| Formula | Space group | System | Theory | Remark | Result |
|---|---|---|---|---|---|
| polar orthorhombic (Pca21) HfO2 with Y on 3.12% of the cation sites and Nb on 3.12% of the cation sites | - | stress-free, one quasi-random Hf30YNbO64 cell, uniform polarization reversal through the tetragonal structure | r²SCAN | the same calculation in r2SCAN+rVV10 missed its lab check; real films switch at far lower fields | intrinsic coercive field from max. dE/dP along the path, forward switching 17.3 MV/cm; theoretical intrinsic coercivity from the steepest slope of the polarization-reversal path, backward 16.1 MV/cm |
| O vacancy near the interface of Hf0.5Zr0.5O2/SiO2 on Si(001) | - | 2.6 Å into the amorphous SiO2 from interface 3, the second interface of SiO2 with Hf0.5Zr0.5O2, at a site bonded to 1 Hf + 1 Si | HSE | one site in one model; this method missed its lab check | vertical transition level relative to the Si valence band maximum, q = +1 → 0 1.56 eV; E_relax after vertical transition (+1 → 0) 1.23 eV; configuration coordinate displacement ΔQ for the +1/0 transition 7.6 amu^½ Å |
| ZnInGaO4 (indium gallium zinc oxide) | R3m | lanthanum at the gallium position, Δμi = 0 for all elements, relative to the elemental phases | r²SCAN with HSE06 band edges | not converged with the cell's size; not checked against measurements | defect formation enthalpy with the Fermi energy at midgap -1.83 eV; most stable charge state with the Fermi level at midgap 0.00 e |
| gas-phase reaction NH3 + cyclo[OSiH2OSiH2] → NH2SiH2OSiH2OH | - | second reactant: a molecular model of a siloxane ring of two Si; surface modeled: silica | ωB97X-D3(BJ) | - | entropy change of the reaction at 298 K and 1 bar -107.3 J/(mol K); zero-point vibrational energy contribution to the heat of reaction 6.2 kJ mol⁻¹ |
| regular In-O bond near the a-HfO2/a-In2O3 interface | - | 1.1 Å into the amorphous In2O3 from interface 2, total charge 0, reaction: In-O + H2 → In-H + H-O | RPBE | one path at one site in one model; an end point may not be fully relaxed; not checked against measurements | activation barrier in the forward direction 0.33 eV; reverse reaction barrier 0.56 eV; energy change of the reaction (products minus reactants) -0.23 eV |
| C2H6 on Al/Sc-terminated Al3Sc(111) | - | - | optB88-vdW//rev-vdW-DF2 | the same calculation in rev-vdW-DF2 missed its lab check | ΔE_ads (negative for stable adsorption) -0.33 eV; formation energy relative to CH4(g) and H2(g) 0.38 eV |
| hydroxylated α-Al2O3(0001) (15.3 bridging OH/nm²) | - | band of the O-H stretch of hydrogen-bonded OH bonded to two Al (the lower in wavenumber of 2 such; one mode per cell) at the reacting site after the step O-H* + Hf(MeCp)2Me(OMe) → O-Hf(MeCp)2(OMe)* + CH4, supercell cross-section 1.4 nm² | rev-vdW-DF2 | such values missed their lab check in r2SCAN+rVV10; the product may have lower forms | harmonic frequency ω 3323 1/cm |
| aqueous conversion of [Ti(C5H7O2)(OH)3(H2O)] (distorted octahedral, singlet, ligand bound by 2 carbonyl O) to [Ti(C5H7O2)(OH)3] (trigonal bipyramidal, singlet, ligand bound by 2 carbonyl O) | - | balanced by liquid water; ligand, in any protonation state: acetylacetonate | r²SCAN-D4/SMD//B3LYP-D4 with no outer waters | not checked against measurements | standard Gibbs free energy change at 25 °C 5.4 kJ mol⁻¹ |
| dipolar dissociation (DD) channel e⁻ + SeOCl2 → Cl⁻ + [SeOCl]⁺ + e⁻ (gas phase) | - | - | r²SCAN-D4//ωB97X-D3(BJ) | not checked against measurements | thermodynamic threshold energy at 0 K 8.27 eV |
| TaSi2 (tantalum disilicide) | P6222 | Ag dissolved, rich limits from the elemental reference phases or the onset of spontaneous vacancy formation, neglecting secondary compound phases | optB86b-vdW on r²SCAN geometries | the same calculation in r2SCAN missed its lab check; this route is in doubt | equilibrium activation energy for diffusion by the Ta vacancy mechanism, relative to its most stable site (Ta-rich limit) 10.83 eV; equilibrium activation energy for diffusion by the Ta vacancy mechanism, relative to its most stable site (Si-rich limit) 7.43 eV |
| Ni at the symmetric Σ11 (113)[1-10] tilt GB in face-centered cubic Rh | - | substitutional at Rh site, 8.35 solute atoms/nm² | LDA | the functionals differ on the solute's moment | μ(Ni solute) 0.00 Bohr magnetons |
| the aqueous cleavage of the Si-O bond of Si(OSi(OH)3)(OH)2-OSi(OH)3 (a cluster model of SiO2) by HF with H3O⁺ | - | 3 further explicit waters, etchant at 1 mol/L, its parts already together, associative path | ωB97M-V/C-PCM//B3LYP-D4 | this method missed its lab check | relative Gibbs energy of the pre-reactive complex (25 °C, separated reactants as zero) 18.4 kJ mol⁻¹; activation free energy ΔG‡ from the isolated reactants to TS1 at 25 °C (H transfer with formation of the Si-F bond) 58.5 kJ mol⁻¹; free-energy difference at 25 °C (first intermediate, an adduct, minus separated reactants) 17.3 kJ mol⁻¹; ΔG of the second intermediate vs. separated reactants (adduct, 25 °C) 47.9 kJ mol⁻¹; Gibbs free energy change for forming the third intermediate (adduct) from the isolated reactants at 25 °C 34.9 kJ mol⁻¹; ΔG_TS4 relative to the sum of the isolated reactants (Si-O scission, T = 25 °C) 34.0 kJ mol⁻¹ |
| single Ir atom on freestanding 1H-WSe2 monolayer with an Se divacancy formed by removing the top and bottom Se atoms of one column | - | - | rev-vdW-DF2 on r²SCAN+rVV10 geometries | not checked against measurements; leaving the opening costs more | penetration barrier through the sheet from the landing site 0.80 eV |
| c-silicon | - | pair made of a carbon interstitial defect and a substitutional carbon atom, charge -1, spin 1/2, about C2v symmetry, nucleus: C with 1 C at 1.44 Å and 2 Si at 1.89 Å, part of the defect and with the most spin | DD-PBE0 on HSE06 geometries | - | carbon-13 contact hyperfine coupling 54.2 MHz; ¹³C anisotropic hyperfine parameter b (A∥ = a + 2b) 50.0 MHz; ∫(ρ↑ − ρ↓) dV over the atom's Voronoi cell 0.544 electrons |
| BH⁻ + H2O channel of dissociative attachment to BH(OH2) in the gas phase | - | - | CCSD(T)//ωB97X-D3(BJ) | not checked against measurements; a structure keeps a stray imaginary mode; the neutral has a lower form | thermodynamic threshold energy at 0 K 0.11 eV |
| O vacancy near the o-Hf0.5Zr0.5O2(100)/a-Al2O3 interface | - | 0.0 Å into the amorphous Al2O3 from interface 1, at a site bonded to 2 Al + 1 Hf + 1 Zr, Fermi level at the VBM of orthorhombic Hf0.5Zr0.5O2, against O2 molecules | r²SCAN | one site in one model; a lower structure may be missing; not checked against measurements | defect formation energy in charge state +2 -0.57 eV |